Calculated properties

RbICl (P-1), Ca substituting for Rb, 1 in 10 by DD-r²SCANH (remark: doubtful) => calculated largest Eg near the Fermi energy 3.067 eV
Y3Sc2InN6 (P-3m1, trigonal), neutral yttrium antisite on the scandium site (Y_Sc), 36-atom cell by HSE06 => calculated largest Eg near the Fermi energy 1.401 eV, calculated ε(lowest unoccupied) − ε(highest occupied) 1.401 eV
Ba2PtSi (Amm2, orthorhombic), rubidium-on-barium substitution (Rb_Ba) (next to 6 Ba, 3 Pt and 4 Si), 1 in 16 by LDA => D(E) averaged from about 0.4 eV below to about 0.4 eV above EF 0.587 states/eV per atom
Ir8Rh, (100) thin film, about 8 Å thick ({110} on the underlying cubic axes), with Co for the outermost Ir by LDA+SOC => magnetization M 0.7 μ_B/atom